DFT results

r2SCAN run on tetragonal InGaP2 in P-42c, #112 finished: calculated least direct gap = 1.45 eV [lab value: Ga0.5In0.5P (alloy, F-43m): band gap 1.9 eV (298 K, direct, random alloy (disordered Ga/In))]
the study of a defect (r2SCAN+rVV10, against HSE06's band edges, with one trapped carrier's self-interaction removed) run on tetragonal Cd4PS2Cl in I-4, #82, sodium replacing cadmium (NaCd) finished: dopant's formation energy in mid-gap = 1.96 eV
r2SCAN run on tetragonal CaCu2SiS4 in I-42m, #121, (001) slab (remark: may be polar) finished: surface energy = 1.1 J/m²
r2SCAN run on MnFe2Ge2 in Pmma finished: volume = 14 Å³ per atom